Calculated properties

At the r2SCAN meta-GGA level, YVMnGe₂ in No. 119 shows a real dielectric function ε1(633 nm) of 9.1 and an optical dielectric constant (imaginary part, 633 nm) of 19.
At the r2SCAN meta-GGA level, YbAl2Si2 in P-3m1 shows a real dielectric function ε1(633 nm) of 12 and an optical dielectric constant (imaginary part, 633 nm) of 13.